Simulation summary

Calculations on Co3Ge2 (No. 187) with DFT-PBE yield a near-Fermi-level density of states (DOS, window half-width ≈ 0.2 eV) of 0.853 states/eV per atom, a spin polarization near E_F of -26.33 % and a highest spin moment of any atom of 0.812 Bohr magnetons.
Calculations on the (001) surface of Pd4Se (P-421c) (5.6 Å film) with DFT (LDA) yield a near-Fermi-level density of states (DOS, window half-width ≈ 0.2 eV) of 0.833 states/eV per atom.
Calculations on ordered NbAs0.5P0.5(010) surface (No. 44) (5.1-Å-thick slab) with DFT (LDA) yield a near-Fermi-level density of states (DOS, window half-width ≈ 0.2 eV) of 0.942 states/eV per atom.
Calculations on 1T-TiSe2 (P-3m1) with DFT (LDA) yield a near-Fermi-level density of states (DOS, window half-width ≈ 0.2 eV) of 0.328 states/eV per atom and an average v_F of 4.258 10⁵ m/s.
Calculations on the (110) surface of rock-salt TiN (Fm-3m) (10.4 Å film) with WC yield a near-Fermi-level density of states (DOS, window half-width ≈ 0.2 eV) of 0.442 states/eV per atom.
Calculations on CuCoAl2(110) surface (No. 123) (4.0-Å-thick slab) with DFT (LDA) yield a near-Fermi-level density of states (DOS, window half-width ≈ 0.2 eV) of 0.848 states/eV per atom.
Calculations on niobium diarsenide(100) surface (No. 12) (12.1-Å-thick slab) with DFT (LDA) yield a near-Fermi-level density of states (DOS, window half-width ≈ 0.2 eV) of 0.467 states/eV per atom.
Calculations on a sheet of HfVSe4 (P2/m) (1 layer) with PBE+D3(BJ) yield a near-Fermi-level density of states (DOS, window half-width ≈ 0.2 eV) of 0.441 states/eV per atom, a spin polarization near E_F of 78.13 % and a highest spin moment of any atom of 1.195 Bohr magnetons.
With r2SCAN+D4, we obtain for beta-strontium disilicide (No. 141) a near-Fermi-level density of states (DOS, window half-width ≈ 0.2 eV) of 0.284 states/eV per atom.
With DFT-PBE, we obtain for CrB-type YGe(100) surface (No. 63) (8.6-Å-thick slab) a near-Fermi-level density of states (DOS, window half-width ≈ 0.2 eV) of 0.902 states/eV per atom.
Calculations on the (100) surface of PtPdSi2 (Pmn21) (3.5 Å film) with DFT-PBE yield a near-Fermi-level density of states (DOS, window half-width ≈ 0.2 eV) of 0.635 states/eV per atom.
With DFT-PBEsol, we obtain for ordered Zr0.5Ti0.5N (No. 123) a near-Fermi-level density of states (DOS, window half-width ≈ 0.2 eV) of 0.401 states/eV per atom and an average v_F of 7.560 10⁵ m/s.
Calculations on a free-standing 2D crystal of ordered Sn0.5Si0.5STe (No. 6) (number of layers: 3) with DFT (LDA) yield a near-Fermi-level density of states (DOS, window half-width ≈ 0.2 eV) of 0.399 states/eV per atom.
With DFT-PBE, we obtain for a (111)-oriented film of NbCd3 (approx. thickness 12 Å, Zn instead of the outermost Cd) a near-Fermi-level density of states (DOS, window half-width ≈ 0.2 eV) of 0.821 states/eV per atom.
Calculations on Ta3CN2(010) surface (No. 38) (4.6-Å-thick slab) with rev-vdW-DF2 yield a near-Fermi-level density of states (DOS, window half-width ≈ 0.2 eV) of 0.991 states/eV per atom.
Calculations on TaNb2C3 (No. 71) with DFT (r2SCAN) yield a near-Fermi-level density of states (DOS, window half-width ≈ 0.2 eV) of 0.314 states/eV per atom.
With DFT-PBE, we obtain for NiCu5 (No. 12) a near-Fermi-level density of states (DOS, window half-width ≈ 0.2 eV) of 0.406 states/eV per atom.
Calculations on HfZrTiN3(010) surface (No. 44) (4.4-Å-thick slab) with DFT-PBEsol yield a near-Fermi-level density of states (DOS, window half-width ≈ 0.2 eV) of 0.491 states/eV per atom.
With DFT-PBEsol, we obtain for Ru2CoSn (No. 225) a near-Fermi-level density of states (DOS, window half-width ≈ 0.2 eV) of 1.589 states/eV per atom, an average v_F of 2.055 10⁵ m/s, a spin polarization near E_F of -25.31 % and a highest spin moment of any atom of 1.879 Bohr magnetons.
With DFT (r2SCAN), we obtain for ordered Hf0.5Ti0.5Si2(110) surface (No. 22) (8.4-Å-thick slab) a near-Fermi-level density of states (DOS, window half-width ≈ 0.2 eV) of 0.522 states/eV per atom.
Calculations on W3Ge2Si4(010) surface (No. 12) (6.8-Å-thick slab) with DFT-PBE yield a near-Fermi-level density of states (DOS, window half-width ≈ 0.2 eV) of 0.689 states/eV per atom.
Calculations on a (10-10)-oriented film of AgTiGe (roughly 12 angstroms thick, using the ordered phase's crystallographic axes, outermost silver atoms replaced by thallium) with WC yield a near-Fermi-level density of states (DOS, window half-width ≈ 0.2 eV) of 0.886 states/eV per atom, a spin polarization near E_F of -1.28 % and a highest spin moment of any atom of 0.183 Bohr magnetons.
With DFT-PBE, we obtain for Hf4N3(11-20) surface (No. 160) (4.8-Å-thick slab) a near-Fermi-level density of states (DOS, window half-width ≈ 0.2 eV) of 0.681 states/eV per atom.
With DFT-PBEsol, we obtain for the (10-10) surface of TiMoN2 (P-3m1) (12.2 Å film) a near-Fermi-level density of states (DOS, window half-width ≈ 0.2 eV) of 0.427 states/eV per atom.
With DFT-PBEsol, we obtain for a sheet of TiMoS4 (Pm) (2 layers) a near-Fermi-level density of states (DOS, window half-width ≈ 0.2 eV) of 0.552 states/eV per atom.
With DFT-PBE, we obtain for the (100) surface of TaVN2 (Imm2) (7.1 Å film) a near-Fermi-level density of states (DOS, window half-width ≈ 0.2 eV) of 0.693 states/eV per atom.
Calculations on Li5Al4(11-20) surface (No. 164) (8.9-Å-thick slab) with DFT (r2SCAN) yield a near-Fermi-level density of states (DOS, window half-width ≈ 0.2 eV) of 0.315 states/eV per atom.
Calculations on rock-salt lutetium monoselenide(110) surface (No. 225) (4.0-Å-thick slab) with PBE+D3 yield a near-Fermi-level density of states (DOS, window half-width ≈ 0.2 eV) of 1.307 states/eV per atom.
Calculations on Mn2NiAuSb2 (R3m) with DFT-PBE yield a near-Fermi-level density of states (DOS, window half-width ≈ 0.2 eV) of 0.235 states/eV per atom, a spin polarization near E_F of 47.02 % and a highest spin moment of any atom of 4.278 Bohr magnetons.
Calculations on the (100) surface of ZrTiSi2 (Pmn21) (3.7 Å film) with DFT (LDA) yield a near-Fermi-level density of states (DOS, window half-width ≈ 0.2 eV) of 0.779 states/eV per atom.
Calculations on TiNbAlC(11-20) surface (No. 186) (6.2-Å-thick slab) with DFT (r2SCAN) yield a near-Fermi-level density of states (DOS, window half-width ≈ 0.2 eV) of 0.616 states/eV per atom.
Calculations on Cu2Zn(100) surface (No. 139) (6.6-Å-thick slab) with WC yield a near-Fermi-level density of states (DOS, window half-width ≈ 0.2 eV) of 0.352 states/eV per atom.